First-principles data

r²SCAN+rVV10 run on ZrN (100) surface, bare before adsorption, with 19.1 × 10¹⁴ O atoms/cm² adsorbed, surface unit cell of 0.84 nm² (remark: a rebuilt layer, which a real surface needn't reach; the slab may be too thin) finished: WF = 4.88 eV, change in work function from the unmodified surface = 2.59 eV
r²SCAN+rVV10 run on S/W(110) with 7.1 S atoms nm⁻² adsorbed on the originally clean surface, surface unit cell of 0.85 nm² (remark: this method missed its lab check on level shifts) finished: WF = 4.95 eV, change in work function from the unmodified surface = 0.01 eV
PBEsol on rescaled r²SCAN geometries run on ZrSi2 (space group Cmcm), free-standing 0.93 nm diameter [100] nanowire, 15 atoms per repeat, as Zr5Si10 (remark: this method missed its lab check on elements' work functions; partly reconstructed from the ideal cut) finished: Φ = 3.88 eV
RPBE on rescaled r²SCAN geometries run on Al3Ni2 (space group P-3m1), free-standing (10-10) nanofilm (thickness 0.42 nm), 4 atomic layers, symmetric Al termination (remark: this method missed its lab check on elements' work functions) finished: Φ = 4.09 eV
r2SCAN meta-GGA run on Re (space group P63/mmc), free-standing 2.23 nm thick (0001) film, 10 atomic layers (remark: this method missed its lab check on elements' work functions) finished: Φ = 4.92 eV
rev-vdW-DF2//r²SCAN+rVV10 run on initially bare c-TaN(100), with 7.8 N per nm² each exchanged for 2 O, surface unit cell of 0.77 nm² (remark: a rebuilt layer, which a real surface needn't reach; r2SCAN+rVV10's magnetism here may be an artefact; the slab may be too thin; the starting surface has a lower form) finished: WF = 5.07 eV, change in work function from the unmodified surface = 1.56 eV
RPBE//r²SCAN+rVV10 run on I/Ru(10-10) with 4.4 I atoms nm⁻² adsorbed on the originally clean surface, surface unit cell of 0.92 nm² (remark: r2SCAN+rVV10 missed its lab check on level shifts; r2SCAN+rVV10's magnetism here may be an artefact) finished: WF = 4.53 eV, change in work function from the unmodified surface = -0.04 eV
rev-vdW-DF2 run on an adlayer of atomic P on Rh(100), 1.16 nm² cell finished: Φ(θ = 0.9 nm⁻²) = 5.39 eV, adsorbate Bader charge, averaged over the adlayer, at 0.9 adsorbates/nm² = 0.06 e, Φ(θ = 2.6 nm⁻²) = 5.42 eV, adsorbate Bader charge, averaged over the adlayer, at 2.6 adsorbates/nm² = 0.07 e, Φ(θ = 5.2 nm⁻²) = 5.33 eV, adsorbate Bader charge, averaged over the adlayer, at 5.2 adsorbates/nm² = 0.10 e
PBEsol on rescaled r²SCAN geometries run on Ta2N (space group P-3m1), free-standing wire, 0.62 nm across and running along [10-10],, 12-atom Ta8N4 repeat unit (remark: this method missed its lab check on elements' work functions) finished: Φ = 3.83 eV
r2SCAN meta-GGA run on WSi2 (space group I4/mmm), free-standing (110) nanofilm (thickness 1.14 nm), 5 atomic layers thick, top surface covered by an ordered nitrogen overlayer at 5.6 atoms nm⁻² (remark: this method missed its lab check on elements' work functions) finished: WF (avg. of top and bottom faces) = 4.80 eV
r2SCAN meta-GGA run on TiSi2 (space group Fddd), free-standing wire, 0.43 nm across and running along [001],, axes chosen so that a < b < c, 9-atom Ti3Si6 repeat unit (remark: this method missed its lab check on elements' work functions; partly reconstructed from the ideal cut; magnetic here, unlike the bulk, perhaps spuriously; counted from a Fermi level inside its gap) finished: Φ = 4.23 eV
r²SCAN+rVV10 run on F/Pd(111) with 22.9 F atoms nm⁻² adsorbed on the originally clean surface, surface unit cell of 0.79 nm² (remark: a rebuilt layer, which a real surface needn't reach; r2SCAN+rVV10's magnetism here may be an artefact; this method missed its lab check on level shifts) finished: WF = 6.32 eV, change in work function from the unmodified surface = 1.06 eV